Computed values

RPBE on rescaled PBEsol geometries predicts that the open step along [11-2] on the (111) surface of Pt (Fm-3m) (unreconstructed, one layer high, from the vicinal (243) surface with terraces 8.3 Å wide) (remark: such dipoles came out smaller than the few measured ones) has a step-edge dipole p_step per unit cell along the step (positive if the work function drops) of 0.247 D. ωB97M-V/SMD//B3LYP-D4 with no outer waters predicts that aqueous [Fe(CH2N5)(CH3N5)(OH)2(H2O)2] (octahedral, sextet, ligand bound by 2 ring N, protonated at ring N; ligand, in any protonation state: 5-aminotetrazolate) has a partial charge on Fe from IAO population analysis of 1.84 e, a partial charge of the coordinated CH2N5 group in the intrinsic atomic orbital basis of -0.80 e, a partial charge of the coordinated CH3N5 group in the intrinsic atomic orbital basis of 0.10 e, a mean IAO fragment charge per hydroxido ligand of -0.63 e, an average IAO charge per water ligand of 0.05 e and a most positive H atomic charge (IAO) of 0.431 e. HSE06 on r2SCAN geometries gives an O atom (bonded to 1 Ga and 3 Zn; 3.36 Å from the defect) at interstitial H (charge -1; as H on metal; nearest metals Zn at 1.6 Å, Zn at 1.7 Å, Zn at 2.8 Å, Zn at 2.8 Å and Ga at 2.9 Å) in non-crystalline In–Ga–Zn oxide with [In]:[Ga]:[Zn] = 1:3:6 (remark: such values missed their lab check; a learned potential made the glass; usually not the lowest form at this charge; includes a lasting rearrangement of the glass) a ¹⁷O quadrupole coupling constant (C_Q) of 1.98 MHz. ωB97X-D3(BJ) gives Ni(tmeda)Cl2 + F → Ni(CH3N(CH2)CH2CH2N(CH3)CH3)Cl2 + HF in the gas phase (tmeda: tetramethylethylenediamine) a first reactant's reacting C–H bond length of 1.10 Å, a Mayer bond order of the first reactant's reacting carbon–hydrogen bond of 0.94, an atomic charge of Ni in the first reactant from Hirshfeld population analysis of 0.28 e and a Hirshfeld partial charge on C at the reaction center of the first reactant of -0.06 e. r2SCAN on r2SCAN+rVV10 geometries predicts that one N2 molecule in amorphous phase of Y2O3 (most favorable site in one cell, center to nearest glass atom 1.99 Å before insertion, shortest contact after insertion 2.56 Å for N–Y) (remark: not checked against measurements; a learned potential made the glass; bonds of the glass change) has an insertion energy (from the gas phase, negative when bound) of 0.42 eV. harmonic transition-state theory on optB88-vdW//rev-vdW-DF2 gives the reaction SiCl4* → SiCl3* + Cl* on Si-terminated TaSi2(10-12) precovered with 15.7 F per nm² (1.53 nm² cell) (remark: the same calculation in rev-vdW-DF2 missed its lab check on clean surfaces' barriers; the surface itself rearranges; the layer rearranges into a lower form than its reference; the layer has a lower arrangement that the search missed; the barrier may be far too high, as the path may not begin at the reactant's lowest pose; counts from the reactant's rearranged layer; the top may be too high, as its layer is in a higher form than the reactant's; the search may have missed a lower arrangement of the layer; may include a further rebuilding of the surface; may be too fast, as any rise to the separated fragments isn't counted) a lg(k_fwd/s⁻¹) at 200 °C of -9.6, a lg(k_fwd/s⁻¹) at 300 °C of -5.8 and a lg(k_fwd/s⁻¹) at 400 °C of -3.2. DFT-HSE06 gives Ga on Hf's site near the interface of amorphous HfO2 on amorphous InGaZnO4 (5.9 Å into the amorphous HfO2 from interface 2, at a site bonded to 7 O) (remark: one site in one model) a net spin moment of the cell at charge +1 of 0.00 μ_B, a distance from the Ga atom to its nearest bonded neighbor, O, in the +1 charge state of 1.857 Å and an intrinsic atomic orbital (IAO) partial charge of Ga in charge state +1 of 1.04 e. PBEsol on HSE06 geometries gives Hf_Ga in zinc-blende GaP (charge 0, spin 1/2, about D2 symmetry, nucleus: Ga with 4 P at 2.35 to 2.36 Å, 3.9 Å from the atom with the most spin, mean of 4 alike, the lower in isotropic coupling's size of 2 such) (remark: the isotropic part lacks core polarization) an isotropic hyperfine parameter a(⁶⁹Ga) of 26.5 MHz and a b(⁶⁹Ga) (axial hf term, A∥ = a + 2b) of 0.29 MHz. binary-encounter-Bethe (BEB) theory on G0W0 levels//ωB97X-D3(BJ) predicts that gaseous ZnEt (name: ethylzinc) (remark: not checked against measurements) has a k_ion (Maxwellian electrons, kBT = 2 eV) of 6.7e-16 m³/s, a k_ion (Maxwellian electrons, kBT = 3 eV) of 3.6e-15 m³/s, a k_ion (Maxwellian electrons, kBT = 5 eV) of 1.8e-14 m³/s and a k_ion (Maxwellian electrons, kBT = 10 eV) of 7.6e-14 m³/s. DFT-r2SCAN gives a B_i-V_Mo pair in MoSi2 (I4/mmm) (in a hole beside the vacant site) a relaxation volume in a 225-site supercell of 4.6 Å³, a shortest defect–Si distance of 1.96 Å, a d(B–vac) of 2.62 Å and a net atomic charge of the B defect atom from Bader analysis of -2.43 e. HSE06 on r2SCAN geometries gives O-doped AlP (F-43m, 6.25% of P sites substituted, 1.5×10²¹ cm⁻³) (neutral impurities periodically arranged on sites of 3m symmetry, undoped crystal's r2SCAN cell dimensions, no spin-orbit interaction) (remark: not checked against measurements) a VBM shift upon doping, with host-core alignment of -0.050 eV, a spectral weight retained by the valence band edge of 83 %, a projection of the VBM state onto O of 0.9 %, a valence-band-edge spin splitting ΔEv (minority − majority) of 0.021 eV, a shift of the conduction band minimum on doping, referenced to the host atomic cores of 0.056 eV and an unfolded spectral weight of the conduction band minimum of 84 %. HISS predicts that Si DB with Si_2O backbonding near the HfSiO4/Si(001) interface (0.7 Å into the Si from interface 1, the upper (001) face of Si against HfSiO4, total charge 0, reaction: Si-H + H′2 → Si-H′ + HH′) (remark: one path at one site in one model; the same calculation in HSE06 missed its lab check) has a forward reaction barrier of 2.24 eV. DFT-r2SCAN gives a suspended 0.45 nm diameter [110]-oriented nanowire of Nb (Im-3m) (temperature 300 K, axial current flow, 4 atoms in the 1D unit cell) (remark: not checked against measurements; magnetic here, unlike the bulk, perhaps spuriously; another spin state competes) a ballistic conductance of 1.97 G₀, a Sharvin conductance per unit cross section GSh/A of 0.980 ×10¹⁵ S/m², a ballistic conductance per unit area normalised by its bulk value of 0.531 and a conductivity ratio σ/σ_bulk assuming equal, constant relaxation times of 0.499. ωB97M-V//ωB97X-D3(BJ) predicts that the gas-phase insertion Pt(CH3)3Cp + SiF2 → Pt(SiF2CH3)(CH3)2Cp (remark: spin-contaminated) has an Eckart tunnelling correction κ for the highest-energy TS at 100 °C of 1, an Eckart tunnelling correction κ for the highest-energy TS at 200 °C of 1, an Eckart tunnelling correction κ for the highest-energy TS at 300 °C of 1 and an Eckart tunnelling correction κ for the highest-energy TS at 400 °C of 1. rev-vdW-DF2 gives the reaction of WBr5(g) with 5/4 SiH4(g) to give W(s), 5/4 SiBr4(g) and 5/2 H2(g) (remark: this method missed its lab check, putting depositions too far uphill) a reaction energy (electronic) of -2.83 eV, a reaction Gibbs energy at 200 °C with all gaseous species at partial pressures of 1 bar of -3.55 eV, a reaction Gibbs energy at 300 °C with all gaseous species at partial pressures of 1 bar of -3.68 eV and a reaction Gibbs energy at 400 °C with all gaseous species at partial pressures of 1 bar of -3.81 eV. transition-state theory with Eckart tunneling on CCSD(T)//ωB97X-D3(BJ) gives the gas-phase conversion of SnCl2F2 to SnClF3 via protonolysis by HF with release of HCl (remark: the same calculation in ωB97M-V missed its lab check on rates; its basis overbinds saddles with such heavy atoms, so the barrier is probably too low) a decadic logarithm of the reaction rate constant in cm³ per molecule per second at 100 °C in the high-pressure limit of -21.6, a decadic logarithm of the reaction rate constant in cm³ per molecule per second at 200 °C in the high-pressure limit of -19.8, a decadic logarithm of the reaction rate constant in cm³ per molecule per second at 300 °C in the high-pressure limit of -18.6 and a decadic logarithm of the reaction rate constant in cm³ per molecule per second at 400 °C in the high-pressure limit of -17.7.